DFT results

1. h-boron nitride [No. 194], interstitial As atom: r2SCAN+rVV10 with HSE06 band edges (remark: a lower state may be missing; a further charge may be stable) lowest stable charge state q -3 e